Relaxed structures from a DFT study of the reaction Zr(NMe2)4 → Zr(NMe2)3* + NMe2* (dissociative adsorption) on bare anatase TiO2(101)

They can include metastable forms, forms that only their symmetry keeps from distorting, and reference structures, such as a clean host or a free molecule. Many lattices were held, and may come from another functional. Learned potentials proposed many of the starting structures, and made any amorphous part.

A slab (8 C, 24 H, 4 N, 96 O, 48 Ti and 1 Zr atoms), relaxed in r2SCAN+rVV10 with the first 36 atoms held:
181
Lattice="11.3252 0 0 0 10.2475 0 0 0 30" pbc="T T F"
O 3.773 1.525 6
O 7.548 1.525 6
O 11.323 1.525 6
O 1.885 6.649 6
O 5.661 6.649 6
O 9.436 6.649 6
O 1.886 3.627 6.66
O 5.661 3.627 6.66
O 9.436 3.627 6.66
O 3.773 8.751 6.66
O 7.548 8.751 6.66
O 11.323 8.751 6.66
Ti 3.774 3.12 6.878
Ti 7.549 3.12 6.878
Ti 11.324 3.12 6.878
Ti 1.886 8.243 6.878
Ti 5.661 8.243 6.878
Ti 9.436 8.243 6.878
Ti 3.773 0.345 7.408
Ti 7.548 0.345 7.408
Ti 11.323 0.345 7.408
O 3.773 5.083 7.402
O 7.548 5.083 7.402
O 11.323 5.083 7.402
Ti 1.885 5.469 7.408
Ti 5.66 5.469 7.408
Ti 9.435 5.469 7.408
O 1.886 10.207 7.402
O 5.661 10.207 7.402
O 9.436 10.207 7.402
O 3.773 2.171 8.378
O 7.549 2.171 8.378
O 11.324 2.171 8.378
O 1.886 7.295 8.378
O 5.661 7.295 8.378
O 9.436 7.295 8.378
O 7.547 10.167 9.447
O 1.886 5.038 9.458
O 5.661 5.041 9.455
O 9.436 5.037 9.455
O 0 10.168 9.452
O 3.774 10.164 9.459
Ti 3.776 1.643 10.309
Ti 0.003 1.677 10.318
Ti 7.543 1.678 10.319
Ti 1.889 6.788 10.31
Ti 5.658 6.796 10.321
Ti 9.437 6.791 10.309
O 1.889 2.071 10.369
O 5.661 2.073 10.373
O 9.436 2.073 10.365
O 3.771 7.19 10.377
O 7.552 7.191 10.371
O 11.324 7.193 10.375
O 0 3.564 10.947
O 1.883 8.688 10.94
O 5.663 8.689 10.936
O 9.437 8.689 10.935
O 3.774 3.567 10.952
O 7.548 3.564 10.954
Ti 1.897 3.935 11.011
Ti 9.437 3.936 11.004
Ti 5.651 3.954 10.999
Ti 0.001 9.075 10.99
Ti 3.77 9.058 11.048
Ti 7.55 9.073 10.98
O 3.771 0.618 11.844
O 7.556 0.613 11.839
O 11.323 0.626 11.846
O 1.89 5.733 11.846
O 5.655 5.746 11.848
O 9.44 5.731 11.842
O 7.54 8.665 12.948
O 1.872 3.529 12.985
O 9.45 3.524 12.983
O 5.662 3.556 12.969
O 0 8.681 12.952
O 3.777 8.663 12.979
Ti 0.005 0.236 13.801
Ti 3.78 0.159 13.792
Ti 7.539 0.215 13.794
Ti 1.895 5.326 13.773
Ti 5.652 5.345 13.814
Ti 9.436 5.326 13.768
O 7.549 5.72 13.847
O 1.887 0.604 13.87
O 5.664 0.592 13.857
O 9.437 0.605 13.868
O -0.001 5.709 13.869
O 3.774 5.714 13.883
O 3.783 2.091 14.421
O 7.541 2.082 14.429
O 1.88 7.211 14.419
O 9.44 7.212 14.404
O -0.001 2.073 14.532
Ti 5.646 2.488 14.482
Ti 9.423 2.458 14.546
O 5.663 7.207 14.465
Ti 0.003 7.605 14.452
Ti 7.553 7.605 14.459
Ti 1.918 2.456 14.553
Ti 3.762 7.567 14.649
O 1.922 4.266 15.347
O 9.405 4.266 15.342
O -0.001 9.388 15.338
O 7.561 9.366 15.335
O 5.666 4.26 15.367
O 3.773 9.398 15.35
O 5.655 2.033 16.422
O 7.589 7.133 16.421
O 11.323 7.192 16.405
O 2.01 2.059 16.511
O 9.315 2.053 16.518
O 3.724 7.167 16.501
O 0.001 4.38 17.164
Ti 1.884 3.91 17.272
Ti 9.476 3.887 17.265
Ti 7.495 8.944 17.337
Ti 0.004 9.006 17.319
O 5.675 9.363 17.332
Ti 5.645 3.896 17.38
O 7.587 4.218 17.442
Ti 3.809 8.872 17.351
O 1.892 9.422 17.391
O 9.425 9.424 17.375
O 3.751 4.244 17.474
Ti 5.652 1.103 17.918
Ti 7.567 6.181 17.924
Ti 11.319 6.222 17.895
Ti 1.999 0.97 18.046
Ti 9.347 0.96 18.053
O 5.71 5.7 18.131
O 3.821 0.593 18.177
O 7.503 0.555 18.175
O 11.32 0.568 18.214
O 1.831 5.705 18.222
O 9.462 5.699 18.188
Ti 3.74 6.103 18.431
O 5.673 2.69 18.801
O 1.493 2.821 18.781
O 9.877 2.823 18.784
O 7.53 7.8 18.785
O 11.309 7.856 18.754
O 3.853 7.929 18.86
Zr 0.002 2.072 20.039
N 1.832 0.764 20.236
N 9.457 0.787 20.215
H 10.188 9.039 20.161
N 3.791 5.625 20.268
H 0.904 9.102 20.277
H 3.203 2.375 20.427
H 5.549 6.775 20.444
H 8.258 2.515 20.507
H 2.004 4.556 20.486
H 2.638 9.077 20.582
H 8.49 9.191 20.607
H 10.028 4.814 20.702
C 9.479 9.655 20.713
H 3.876 0.774 20.771
H 7.421 0.975 20.766
C 1.715 9.644 20.761
C 2.985 1.408 20.881
C 8.375 1.504 20.901
C 2.77 5.035 21.094
C 4.854 6.206 21.062
H 5.417 5.419 21.59
N 11.132 3.3 21.656
C 10.436 4.571 21.689
H 2.29 5.8 21.728
H 3.198 4.278 21.77
H 4.442 6.892 21.819
H 9.747 9.633 21.782
H 1.533 9.661 21.848
H 2.817 1.55 21.959
H 8.576 1.568 21.98
H 11.106 5.391 21.991
H 9.596 4.55 22.401
H 0.788 1.914 22.901
C 0.332 2.912 22.947
H 1.107 3.608 23.306
H 10.863 2.874 23.709

A slab (8 C, 24 H, 4 N, 96 O, 48 Ti and 1 Zr atoms), relaxed in r2SCAN+rVV10 with the first 36 atoms held:
181
Lattice="11.3252 0 0 0 10.2475 0 0 0 30" pbc="T T F"
O 3.773 1.525 6
O 7.548 1.525 6
O 11.323 1.525 6
O 1.885 6.649 6
O 5.661 6.649 6
O 9.436 6.649 6
O 1.886 3.627 6.66
O 5.661 3.627 6.66
O 9.436 3.627 6.66
O 3.773 8.751 6.66
O 7.548 8.751 6.66
O 11.323 8.751 6.66
Ti 3.774 3.12 6.878
Ti 7.549 3.12 6.878
Ti 11.324 3.12 6.878
Ti 1.886 8.243 6.878
Ti 5.661 8.243 6.878
Ti 9.436 8.243 6.878
Ti 3.773 0.345 7.408
Ti 7.548 0.345 7.408
Ti 11.323 0.345 7.408
O 3.773 5.083 7.402
O 7.548 5.083 7.402
O 11.323 5.083 7.402
Ti 1.885 5.469 7.408
Ti 5.66 5.469 7.408
Ti 9.435 5.469 7.408
O 1.886 10.207 7.402
O 5.661 10.207 7.402
O 9.436 10.207 7.402
O 3.773 2.171 8.378
O 7.549 2.171 8.378
O 11.324 2.171 8.378
O 1.886 7.295 8.378
O 5.661 7.295 8.378
O 9.436 7.295 8.378
O 7.548 10.164 9.449
O 1.887 5.044 9.452
O 5.66 5.043 9.452
O 9.436 5.039 9.453
O 0 10.164 9.451
O 3.774 10.16 9.459
Ti 3.775 1.644 10.312
Ti 0 1.671 10.321
Ti 7.544 1.672 10.318
Ti 1.889 6.803 10.313
Ti 5.66 6.796 10.321
Ti 9.437 6.787 10.309
O 1.888 2.07 10.37
O 5.659 2.069 10.37
O 9.435 2.067 10.367
O 3.773 7.193 10.373
O 7.552 7.192 10.368
O 11.324 7.194 10.37
O 0 3.564 10.934
O 3.773 3.566 10.945
O 7.547 3.564 10.936
O 1.885 8.688 10.945
O 5.664 8.687 10.944
O 9.438 8.689 10.941
Ti 1.893 3.944 10.984
Ti 5.653 3.95 10.991
Ti 9.435 3.933 11.003
Ti 3.776 9.061 11.043
Ti 7.552 9.073 10.987
Ti 11.322 9.076 10.992
O 3.773 0.612 11.843
O 7.55 0.61 11.841
O 11.32 0.615 11.845
O 1.891 5.741 11.847
O 5.657 5.741 11.846
O 9.442 5.731 11.841
O 1.865 3.546 12.956
O 5.673 3.548 12.956
O 9.44 3.519 12.967
O 0.003 8.662 12.963
O 3.773 8.654 12.987
O 7.544 8.657 12.956
Ti 3.779 0.137 13.798
Ti 7.539 0.198 13.802
Ti 11.323 0.201 13.813
Ti 5.658 5.332 13.806
Ti 9.439 5.305 13.767
Ti 1.895 5.355 13.777
O 1.886 0.581 13.859
O 5.661 0.571 13.857
O 9.435 0.579 13.864
O 0.002 5.705 13.876
O 3.774 5.709 13.884
O 7.55 5.701 13.864
O 3.776 2.089 14.368
O 7.54 2.07 14.425
Ti 1.91 2.458 14.448
O 5.666 7.199 14.448
O 9.437 7.202 14.409
O 0.002 2.067 14.472
Ti 9.429 2.437 14.543
Ti 5.643 2.47 14.464
O 1.882 7.202 14.45
Ti 7.556 7.595 14.473
Ti 11.314 7.602 14.482
Ti 3.779 7.561 14.659
O 9.439 4.242 15.327
O 7.555 9.354 15.35
O 1.926 4.242 15.354
O 5.641 4.234 15.356
O 3.78 9.388 15.371
O 11.313 9.371 15.355
O 1.985 2.011 16.407
O 5.61 1.989 16.398
O 7.563 7.12 16.422
O 11.299 7.155 16.433
O 9.368 2.003 16.479
O 3.776 7.143 16.507
Ti 9.437 3.828 17.261
Ti 1.878 3.914 17.268
O 0.003 4.256 17.26
Ti 5.658 3.855 17.356
O 7.567 4.192 17.37
Ti 3.787 8.819 17.373
Ti 0.017 8.948 17.385
Ti 7.507 8.926 17.36
O 5.653 9.311 17.402
O 1.888 9.358 17.355
O 9.447 9.372 17.423
O 3.754 4.201 17.522
Ti 1.964 1.002 17.847
Ti 5.627 1.057 17.896
Ti 7.558 6.158 17.921
Ti 11.303 6.17 17.918
O 7.51 0.538 18.124
Ti 9.369 0.936 18.077
O 1.818 5.642 18.149
O 5.723 5.647 18.142
O 9.443 5.666 18.132
O 0.047 0.561 18.236
O 3.773 0.578 18.171
Ti 3.769 6.057 18.483
O 1.62 2.615 18.825
O 5.717 2.641 18.774
O 9.682 2.781 18.772
O 0.033 7.783 18.796
O 7.55 7.771 18.79
O 3.74 7.846 18.899
H 3.739 3.472 19.91
Zr 11.284 2.231 20.108
N 9.509 0.763 20.212
N 3.799 5.544 20.307
H 8.017 2.258 20.437
H 8.976 4.386 20.413
H 8.984 8.949 20.355
H 10.724 9.284 20.401
H 3.021 1.058 20.468
C 3.838 4.161 20.744
C 9.748 9.651 20.715
H 7.475 0.609 20.79
C 8.32 1.308 20.879
H 9.884 5.757 21.08
H 3.853 7.481 21.108
C 9.628 4.695 21.23
H 4.79 3.945 21.253
N 10.817 3.86 21.29
H 2.507 9.827 21.31
C 2.507 0.681 21.356
C 3.893 6.444 21.437
N 1.168 1.222 21.456
H 3.024 3.965 21.457
H 9.712 9.646 21.813
H 8.509 1.463 21.952
H 4.835 6.279 21.982
H 3.071 6.257 22.145
H 3.116 0.97 22.229
H 9.059 4.63 22.171
H 0.682 5.314 22.269
C 0.319 4.283 22.41
H 1.184 3.628 22.524
C 0.576 0.879 22.736
H 10.886 1.286 22.823
H 0.515 10.038 22.884
H 11.072 4.266 23.352
H 1.169 1.293 23.568

A slab (8 C, 24 H, 4 N, 96 O, 48 Ti and 1 Zr atoms), relaxed in r2SCAN+rVV10 with the first 36 atoms held:
181
Lattice="11.3252 0 0 0 10.2475 0 0 0 30" pbc="T T F"
O 3.773 1.525 6
O 7.548 1.525 6
O 11.323 1.525 6
O 1.885 6.649 6
O 5.661 6.649 6
O 9.436 6.649 6
O 1.886 3.627 6.66
O 5.661 3.627 6.66
O 9.436 3.627 6.66
O 3.773 8.751 6.66
O 7.548 8.751 6.66
O 11.323 8.751 6.66
Ti 3.774 3.12 6.878
Ti 7.549 3.12 6.878
Ti 11.324 3.12 6.878
Ti 1.886 8.243 6.878
Ti 5.661 8.243 6.878
Ti 9.436 8.243 6.878
Ti 3.773 0.345 7.408
Ti 7.548 0.345 7.408
Ti 11.323 0.345 7.408
O 3.773 5.083 7.402
O 7.548 5.083 7.402
O 11.323 5.083 7.402
Ti 1.885 5.469 7.408
Ti 5.66 5.469 7.408
Ti 9.435 5.469 7.408
O 1.886 10.207 7.402
O 5.661 10.207 7.402
O 9.436 10.207 7.402
O 3.773 2.171 8.378
O 7.549 2.171 8.378
O 11.324 2.171 8.378
O 1.886 7.295 8.378
O 5.661 7.295 8.378
O 9.436 7.295 8.378
O 7.548 10.165 9.449
O 1.886 5.044 9.453
O 5.66 5.043 9.453
O 9.436 5.04 9.454
O 0 10.164 9.454
O 3.774 10.161 9.46
Ti 3.775 1.643 10.312
Ti 0 1.672 10.321
Ti 7.544 1.675 10.319
Ti 1.888 6.804 10.314
Ti 5.66 6.798 10.32
Ti 9.437 6.788 10.309
O 1.887 2.071 10.37
O 5.659 2.071 10.371
O 9.436 2.069 10.368
O 3.772 7.194 10.374
O 7.552 7.193 10.369
O 11.323 7.195 10.372
O 0 3.565 10.937
O 3.773 3.568 10.946
O 7.547 3.565 10.941
O 1.884 8.689 10.947
O 5.663 8.689 10.944
O 9.437 8.69 10.943
Ti 1.894 3.945 10.984
Ti 9.436 3.935 11.005
Ti 5.652 3.951 10.993
Ti 3.775 9.061 11.048
Ti 7.551 9.074 10.986
Ti 11.321 9.077 10.995
O 3.772 0.615 11.844
O 7.551 0.613 11.841
O 11.32 0.617 11.848
O 1.891 5.742 11.848
O 5.655 5.745 11.847
O 9.442 5.733 11.841
O 1.866 3.548 12.958
O 9.44 3.524 12.97
O 5.669 3.553 12.958
O 0.003 8.666 12.967
O 3.773 8.658 12.987
O 7.543 8.662 12.955
Ti 3.779 0.141 13.799
Ti 7.537 0.207 13.8
Ti 11.321 0.207 13.815
Ti 5.655 5.34 13.806
Ti 9.439 5.312 13.768
Ti 1.893 5.359 13.777
O 1.885 0.586 13.862
O 5.66 0.58 13.856
O 9.434 0.587 13.865
O 0 5.708 13.877
O 3.773 5.713 13.887
O 7.55 5.712 13.859
O 3.775 2.093 14.378
O 7.539 2.076 14.426
Ti 1.909 2.463 14.449
O 1.881 7.207 14.443
O 9.439 7.208 14.413
O 0.001 2.071 14.477
Ti 9.428 2.444 14.545
Ti 5.642 2.477 14.466
O 5.664 7.203 14.46
Ti 7.555 7.601 14.469
Ti 11.314 7.607 14.486
Ti 3.775 7.566 14.665
O 9.431 4.251 15.33
O 7.552 9.366 15.347
O 1.921 4.248 15.355
O 5.647 4.242 15.355
O 3.781 9.393 15.369
O 11.309 9.373 15.359
O 1.979 2.018 16.411
O 5.615 2.004 16.403
O 7.582 7.138 16.417
O 11.32 7.152 16.442
O 9.365 2.014 16.481
O 3.744 7.15 16.51
Ti 9.441 3.842 17.263
Ti 1.877 3.906 17.269
O 0.008 4.279 17.251
Ti 5.652 3.877 17.356
O 7.57 4.2 17.392
Ti 3.786 8.834 17.384
Ti 7.5 8.942 17.352
Ti 0.01 8.956 17.389
O 5.653 9.333 17.394
O 1.883 9.365 17.36
O 9.44 9.382 17.423
O 3.74 4.205 17.499
Ti 1.958 1.002 17.85
Ti 5.623 1.078 17.902
Ti 7.555 6.174 17.912
Ti 11.301 6.177 17.932
O 7.505 0.556 18.126
Ti 9.363 0.948 18.075
O 5.715 5.689 18.073
O 9.449 5.68 18.136
O 0.038 0.56 18.242
O 3.769 0.588 18.166
O 1.823 5.622 18.233
Ti 3.743 6.062 18.464
O 1.599 2.612 18.82
O 5.692 2.668 18.779
O 9.696 2.79 18.769
O 0.024 7.796 18.802
O 7.534 7.783 18.786
O 3.773 7.867 18.896
Zr 11.274 2.214 20.119
N 9.484 0.772 20.214
H 2.878 3.721 20.246
N 4.017 5.488 20.247
H 3.028 0.983 20.444
H 8.011 2.286 20.434
H 8.999 4.407 20.435
H 8.927 8.968 20.355
H 10.673 9.274 20.395
H 5.223 7.166 20.638
C 9.704 9.655 20.714
H 7.445 0.642 20.773
H 4.534 3.537 20.847
C 3.664 4.21 20.821
C 8.298 1.33 20.875
C 5.007 6.178 21.046
H 5.948 5.601 21.073
H 9.941 5.768 21.075
C 9.669 4.713 21.24
H 2.459 9.742 21.233
C 2.496 0.593 21.316
N 10.841 3.855 21.291
N 1.179 1.184 21.428
H 9.672 9.649 21.811
H 8.48 1.475 21.949
H 3.311 4.348 21.853
H 4.658 6.288 22.083
H 3.111 0.833 22.2
H 9.113 4.668 22.19
H 0.781 5.287 22.207
C 0.382 4.276 22.383
H 1.226 3.593 22.49
C 0.578 0.867 22.711
H 10.901 1.307 22.797
H 0.479 10.029 22.865
H 11.156 4.301 23.336
H 1.184 1.266 23.54

A slab (8 C, 24 H, 4 N, 96 O, 48 Ti and 1 Zr atoms), relaxed in r2SCAN+rVV10 with the first 36 atoms held:
181
Lattice="11.3252 0 0 0 10.2475 0 0 0 30" pbc="T T F"
O 3.773 1.525 6
O 7.548 1.525 6
O 11.323 1.525 6
O 1.886 6.649 6
O 5.661 6.649 6
O 9.436 6.649 6
O 1.886 3.627 6.66
O 5.661 3.627 6.66
O 9.436 3.627 6.66
O 3.773 8.751 6.66
O 7.548 8.751 6.66
O 11.323 8.751 6.66
Ti 3.774 3.12 6.878
Ti 7.549 3.12 6.878
Ti 11.324 3.12 6.878
Ti 1.886 8.243 6.878
Ti 5.661 8.243 6.878
Ti 9.436 8.243 6.878
Ti 3.773 0.345 7.408
Ti 7.548 0.345 7.408
Ti 11.323 0.345 7.408
O 3.773 5.083 7.402
O 7.548 5.083 7.402
O 11.324 5.083 7.402
Ti 1.885 5.469 7.408
Ti 5.66 5.469 7.408
Ti 9.435 5.469 7.408
O 1.886 10.207 7.402
O 5.661 10.207 7.402
O 9.436 10.207 7.402
O 3.774 2.171 8.378
O 7.549 2.171 8.378
O 11.324 2.171 8.378
O 1.886 7.295 8.378
O 5.661 7.295 8.378
O 9.436 7.295 8.378
O 9.436 5.039 9.449
O 0.001 10.166 9.447
O 7.546 10.167 9.448
O 1.887 5.037 9.457
O 5.662 5.037 9.458
O 3.773 10.163 9.463
Ti 3.775 1.647 10.311
Ti 0.001 1.677 10.317
Ti 7.548 1.678 10.318
Ti 1.892 6.786 10.31
Ti 5.658 6.785 10.311
Ti 9.438 6.799 10.32
O 1.887 2.069 10.369
O 5.662 2.07 10.369
O 9.437 2.074 10.366
O 0.002 7.191 10.368
O 3.774 7.191 10.378
O 7.546 7.192 10.368
O 3.775 3.564 10.946
O 1.887 8.686 10.943
O 5.661 8.688 10.942
O 9.436 8.689 10.935
O 0 3.563 10.953
O 7.548 3.563 10.952
Ti 1.896 3.935 11.012
Ti 5.652 3.936 11.014
Ti 9.437 3.953 10.988
Ti 0.004 9.072 10.979
Ti 3.773 9.062 11.046
Ti 7.542 9.072 10.98
O 0.003 0.614 11.838
O 7.549 0.615 11.84
O 1.895 5.732 11.844
O 5.653 5.733 11.846
O 9.437 5.739 11.839
O 3.776 0.625 11.851
O -0.001 8.667 12.945
O 7.546 8.665 12.946
O 1.904 3.525 12.984
O 5.648 3.526 12.987
O 9.435 3.545 12.962
O 3.775 8.671 12.987
Ti 0.004 0.215 13.792
Ti 3.776 0.18 13.803
Ti 7.548 0.217 13.792
Ti 1.896 5.321 13.775
Ti 5.656 5.32 13.78
Ti 9.438 5.336 13.807
O 0.001 5.714 13.843
O 7.549 5.715 13.842
O 1.889 0.6 13.871
O 5.664 0.604 13.871
O 9.439 0.589 13.858
O 3.775 5.706 13.895
O 7.558 2.078 14.441
O 11.321 2.081 14.424
O 1.887 7.205 14.429
O 5.661 7.204 14.439
O 9.437 7.209 14.418
O 3.776 2.08 14.529
Ti 9.438 2.487 14.475
Ti 0.009 7.6 14.452
Ti 7.54 7.601 14.453
Ti 1.889 2.456 14.559
Ti 5.658 2.459 14.563
Ti 3.774 7.571 14.613
O 1.862 4.263 15.341
O 5.696 4.267 15.345
O 0.015 9.363 15.334
O 7.542 9.361 15.334
O 9.44 4.254 15.358
O 3.784 9.411 15.354
O 9.46 2.017 16.421
O 7.563 7.126 16.412
O 11.312 7.128 16.407
O 1.782 2.058 16.521
O 5.755 2.067 16.519
O 3.755 7.207 16.489
O 3.786 4.406 17.222
Ti 1.941 3.907 17.278
Ti 5.627 3.914 17.29
Ti 3.768 8.904 17.33
Ti 7.58 8.947 17.329
Ti 11.312 8.947 17.333
O 9.446 9.333 17.337
Ti 9.443 3.841 17.384
O 0.007 4.207 17.441
O 7.549 4.217 17.425
O 1.892 9.435 17.391
O 5.662 9.424 17.386
Ti 9.449 1.067 17.908
Ti -0.001 6.179 17.908
Ti 7.557 6.182 17.918
O 7.602 0.548 18.118
Ti 1.83 0.993 18.078
Ti 5.733 0.967 18.051
O 1.853 5.724 18.109
O 11.288 0.541 18.163
O 5.707 5.72 18.167
O 9.441 5.671 18.164
O 3.777 0.621 18.319
Ti 3.77 6.116 18.312
O 9.431 2.646 18.806
O 2.291 2.858 18.795
O 5.304 2.856 18.81
O 7.567 7.807 18.775
O 11.32 7.798 18.77
O 3.78 7.916 18.828
Zr 3.82 2.091 20.073
N 5.706 0.807 20.169
N 1.88 0.852 20.223
N 3.647 5.552 20.199
H 2.605 9.104 20.16
H 4.677 9.212 20.237
H 7.072 2.409 20.421
H 0.664 2.574 20.449
H 1.707 4.753 20.379
H 5.522 6.496 20.498
H 0.885 9.252 20.52
H 6.395 9.092 20.592
H 7.758 0.793 20.654
H 11.148 1.035 20.676
C 1.869 9.709 20.69
C 5.503 9.719 20.729
C 6.865 1.414 20.82
C 0.766 1.568 20.857
C 2.384 5.424 20.91
C 4.572 6.337 21.014
H 1.886 6.403 21.024
H 4.143 7.326 21.23
H 5.318 3.795 21.628
H 2.081 9.647 21.768
H 5.294 9.787 21.808
H 6.71 1.481 21.904
H 0.902 1.641 21.942
H 2.543 5.015 21.918
H 4.773 5.854 21.975
N 3.822 2.38 22.106
C 4.823 3.35 22.503
H 2.56 0.947 22.98
H 5.604 2.901 23.134
H 4.373 4.176 23.074
C 3.239 1.75 23.266
H 4.016 1.317 23.916
H 2.674 2.473 23.877
